DFT results

Task: estimate the MACE-MPA-0 (machine-learned potential) result for Ag1 Au7 In3 Ni5 (space group Amm2, orthorhombic).
Answer: B0 115 GPa

Q: What does DFT-PBEsol give for Bi1 Se1 Te1 Tl1 (space group R3m, rhombohedral) (-1% biaxial strain in the (0001) plane)?
A: The atomic volume is 31.0 A^3/atom.

Task: estimate the DFT-PBEsol result for Ga2 S2 Te1 (space group I4_1md, tetragonal) (at 2 GPa).
Answer: calculated E_gap 1.78 eV

Q: What does DFT-PBE give for Mn1 S1 (space group P6_3/mmc, hexagonal) (at 2.5 GPa)?
A: The maximum spin magnetic moment on a single atom is 2.673 Bohr magnetons.
In the lab, Mn1 S1 (α, Fm-3m) at ambient pressure shows an ordered moment of 5 μB (for Mn, 4.2 K).